HISS run on Ag2GeTe3 in Cmc21, (110) surface, 6.6 Å film finished: ionization potential = 5.93 eV
r2SCAN+D3(BJ) run on CaO4Cl2 in Ccce, nanosheet, 2-layer stack finished: ionization potential = 4.94 eV
DFT-LDA run on KSnFI2 in P21/m, sheet, 2 layers finished: ionization potential = 5.70 eV
HSE run on CsNaPtAs2 in Cmcm, (100) surface, 10.2 Å film finished: ionization potential = 2.47 eV
sX-LDA run on (1 0 0) Na4InBr5 surface in I4/m, 14.4-Å-thick slab finished: ionization potential = 4.68 eV
GGA-PBEsol run on GdCrO3 in Pnma, (001) surface, 10.5 Å film (remark: not the ground state) finished: ionization potential = 3.80 eV
GGA-PBEsol run on GaSe2, nanosheet finished: ionization potential = 4.77 eV
sX-LDA run on (1 0 0) Cd2ZnS2Te surface in Imm2, 4.1-Å-thick slab finished: ionization potential = 6.09 eV
GGA-PBEsol run on (1 0 0) Zn2GaNO2 surface in Cmc2_1, 4.8-Å-thick slab finished: ionization potential = 5.55 eV
SCAN+rVV10 run on KCrS2 in P-3m1, (10-10) surface, 6.2 Å film finished: ionization potential = 4.69 eV
vdW-DF2 run on (11-20) SrAuP surface in P-6m2, 4.3-Å-thick slab finished: ionization potential = 2.88 eV
r²SCAN run on (1 0 0) BaCaZnP2 surface in Cmc2_1, 8.3-Å-thick slab finished: ionization potential = 3.48 eV
HSE run on (0 1 0) CaAuBiSe3 surface in P2_1/m, 4.0-Å-thick slab finished: ionization potential = 5.79 eV
r2SCAN+D3(BJ) run on ordered GaTe0.5Se0.5 in Pnma, nanosheet, layer count 1 finished: ionization potential = 5.71 eV
GGA-PBEsol run on HfSSe, neutral Se-on-Hf antisite (next to 2 S and 4 Se) in a sheet, 36-atom cell finished: ionization potential = 5.90 eV
optB86b-vdW run on CaPb2O2Cl2 in C2/m, nanosheet, layer count 1 finished: ionization potential = 6.27 eV
DFT-LDA run on (0 1 0) ordered HgSe0.6Te0.4 surface in Imm2, 11.1-Å-thick slab finished: ionization potential = 5.15 eV
r²SCAN run on PtSiS in Pca21, (100) surface, 11.5 Å film finished: ionization potential = 5.33 eV
HSE run on SrCaSn, (110) slab, ca. 11 Å thick finished: ionization potential = 3.45 eV
optPBE-vdW run on VNICl3, sulfur atom occupying a chlorine lattice site (site 3 of 3) in a sheet, x_S = 8.33% (remark: doubtful) finished: ionization potential = 6.68 eV
GGA-PBEsol run on LaInOSe2 in P4/nmm, (100) surface, 6.1 Å film finished: ionization potential = 4.17 eV
r²SCAN run on (0 1 0) MgGa2GeO6 surface in C2/c, 10.4-Å-thick slab finished: ionization potential = 7.81 eV
HSE12 run on Lu2O2Se in P-3m1, (11-20) surface, 5.6 Å film finished: ionization potential = 4.96 eV
SCAN+rVV10 run on (11-20) MgCuP surface in P6_3mc, 11.8-Å-thick slab finished: ionization potential = 3.91 eV